Simulation summary

1. Ga2TeSe (space group P3m1), sheet, 3 layers: PET-OMat-S+D3(BJ) (machine-learned potential) energy of cleavage 0.31 J m-2
2. α-V2O5 (space group Pmmn), sheet, 1 layer: r²SCAN+D3(BJ) energy of cleavage 0.47 J m-2
3. GeSb₂Se₂Te₂ (space group R3m), freestanding sheet, 2-layer slab: rVV10 energy of cleavage 0.57 J m-2
4. TiPbBr₆ (space group R3), freestanding sheet, 4-layer slab: PBE+D3(BJ) energy of cleavage 0.22 J m-2